Compound	System	Theory	CuBr displacement along the outward normal at t = 20.69 fs [Å]	CuBr displacement along the outward normal at t = 36.86 fs [Å]	CuBr displacement along the outward normal at t = 59.95 fs [Å]	CuBr displacement along the outward normal at t = 81.25 fs [Å]	CuBr displacement along the outward normal at t = 106.4 fs [Å]	CuBr displacement along the outward normal at t = 131.56 fs [Å]
initially bare Cu(111), then modified (added Br: 6.1 per nm²)	recoil ejection of CuBr from the surface, kick along the outward normal to the group CuBr as a whole with ligands that it shared with its neighbours, which has 9 Cu-Cu and 2 Br-Cu bonds to the surface and whose Cu lies 2.03 Å below the highest atom, 0.66 nm² cell at 0 K, one trajectory after a recoil of 6.232 eV	r2SCAN molecular dynamics	0.590	1.01	1.58	2.05	2.56	3.02